DFT results

BeBaSiO$_{4}$ in Cm, monoclinic
functional: CAM-B3LYP
calculated smallest direct gap: 9.390 eV

HgAg$_{2}$SiS$_{4}$ in I$\bar{4}$2m, tetragonal
functional: PBEsol
remark: without LO-TO splitting
highest zone-center phonon: 496 cm⁻¹

Rb2MgZnSTe2 in Cm
functional: PBEsol
bulk modulus: 21 GPa

Ag$_{2}$GeS$_{2}$Te in Cmc2$_{1}$, orthorhombic, +1.5% shear strain between [010] and [001]
functional: HLE16
calculated band gap: 1.35 eV

PbGe$_{9}$Si$_{2}$ in P3m1, trigonal
functional: HSE06
remark: doubtful: it includes the strain energy of another functional's geometry
formation energy: 0.12 eV per atom

ordered Cd$_{0.5}$Hg$_{0.5}$Sn$_{0.5}$Si$_{0.5}$Bi$_{2}$ in I$\bar{4}$, tetragonal
functional: rSCAN
remark: doubtful: it includes the strain energy of another functional's geometry
formation energy: 0.17 eV per atom

cadmium vanadium aluminum oxide (CdVAlO$_{4}$) in Imma, orthorhombic
functional: HISS
largest spin moment on one atom: 1.677 μB

Ag-Au-In compound Ag$_{2}$AuIn in P4/mmm, tetragonal
functional: RPA@r²SCAN
remark: doubtful: the cell and its end members may not have kept one structure
energy of mixing from Ag3In and Au3In in the Pm-3m structure: -43.66 meV/atom